Co(0001) (clean surface), surface Co atom (bonded to 9 Co, and to Ga of the adsorbate; level with the adsorbate-free surface's top heavy atom; one of 3 alike) beside reacted GaEt3 (split into C4H10Ga (on Co) and C2H5 (on Co)), surface concentration Γ = 1.19 nm⁻² / RPBE ΔSCF on r2SCAN+rVV10 geometries (remark: its lab check passed, but had no case like this; its calibration, in a metal, may not carry over; other products may be lower; about the mean of a spin-split line) / Co 2p3/2 BE (vs. EF, one-point calibration to experiment): 778.16 eV
bare CoSi2(111), ending in a Si-Co-Si trilayer, surface Co atom (bonded to 7 Si, and to Hf of the adsorbate; 0.5 Å below the adsorbate-free surface's top heavy atom) beside intact adsorbed HfCl4, coverage 0.91 per nm² / RPBE ΔSCF on r2SCAN+rVV10 geometries (remark: its lab check passed, but had no case like this; its calibration, in a metal, may not carry over; at best metastable, as a reacted form is lower) / Co 2p3/2 BE (vs. EF, one-point calibration to experiment): 778.75 eV